Calculations on neutral magnesium on the sodium site in tetragonal NaMgAs (No. 129) (24-atom supercell at -2.4% equibiaxial strain parallel to (001), pure elements as reservoirs) with PET-OMat-S (machine-learned potential) yield a formation energy of 1.04 eV.

Calculations on a neutral indium vacancy defect in orthorhombic LiInSnO4 (No. 26) (pure-element reservoirs, 28-atom supercell) with DFT (PBEsol) (remark: doubtful: it includes the strain energy of another functional's geometry) yield a formation energy of 8.88 eV.